Q: What does DFT (r2SCAN) give for the (011) surface of Sr3MgGe2 in Ibam (ending in Ge over Sr)?
A: The outer atoms move out from slab middle (Ge) is -0.35 Å.